Computed values

hexagonal La2O3 (space group P-3m1), Zn on La's site, net spin 2 μB at charge +1 and 1 μB at charge 0 by DFT-HSE06 (remark: the same atoms are lower as another defect; the host also self-traps holes; from an extrapolated curve; such barriers missed their lab check, and real ones can be far lower) -> classical barrier for hole capture at charge state 0 (configuration-coordinate diagram) 0.03 eV, activation barrier for capture of a hole at charge 0, Marcus model 0.04 eV